First-principles data

* cubic CaO2 [Fm-3m, #225]: MACE-MPA-0 (machine-learned potential) E_f -1.66 eV/atom; vs lab value: CaO2 (C11, I4/mmm): formation enthalpy = -652.7 kJ/mol (298.15 K)